DFT-HSE06 predicts that a •In≡P2O dangling bond with an added Cl, near the HfO2/InP(001) interface with In termination (depth 1.0 Å in InP from interface 2, between its lower cation-terminated (001) face and HfO2) (remark: one site in one model; shallow levels aren't counted; a lower structure may be missing; the passivant also bonds to other atoms) has an equilibrium charge state with E_F = E_VBM of InP of 2 e and a stable charge state for the Fermi level at the InP conduction band minimum of 0.00 e.